DFT results

Within r2SCAN+rVV10, BiCl6Cs2Na (space group Fm-3m) is found to have an electron DOS effective mass of 1.7 m0, a conduction band effective density of states Nc at room temperature of 5.8e+19 per cm³, an energy separation to the next conduction band of 0.62 eV, a valence-band hole effective mass of 2.8 m0, a hole density-of-states effective mass of 8.9 m0 and a VB effective density of states at room temperature of 6.6e+20 per cm³.

Ce2O(AsO4)2 (space group Cmce) was studied in r2SCAN, where its energy separation ΔE to the next valence band equals 0.00 eV.

MnMoV4 (space group P4/mmm) was studied in r2SCAN, where its absolute value of the nuclear quadrupole coupling constant of manganese equals 15.9 MHz and its highest pure quadrupole resonance frequency of manganese equals 4.78 MHz.

Ca5MgZn6 (space group Immm) was studied in r2SCAN, where its ħω_p (intraband, unscreened) equals 4.87 eV, its smallest principal Drude plasma energy ħω_p equals 4.36 eV, its lowest plasmon frequency equals 11.75 eV, its plasmonic figure of merit −ε′/ε″ at 633 nm equals 0.61, its solar absorptivity of the opaque material equals 28 % and its luminous transmittance of a 10 nm thick film equals 37 %.

AuCu3In (space group Imma) was studied in r2SCAN, where its volume equals 14.7 Å3/atom.

Within HSE06, InNaS4Si (space group Cmcm) is found to have a computed lowest direct bandgap of 2.74 eV and a computed band gap including spin-orbit coupling of 2.59 eV.

Within r2SCAN+rVV10 shifted to the HSE06 gap, AsCl3P2Sr6 (space group C2/m) is found to have a long-wavelength index of refraction of 2.26, an optical permittivity ε_opt of 5.11, a n(589 nm) of 2.56, a birefringence Δn at long wavelengths of 0.018, a Δn at 589 nm of 0.126 and a threshold energy for direct absorption of 1 per micrometer of 2.28 eV.

Ba2Rh2Zn (space group Immm) was studied in r2SCAN, where its shortest Rh–Zn bond length equals 2.55 Å and its shortest Ba–Rh bond length equals 3.24 Å.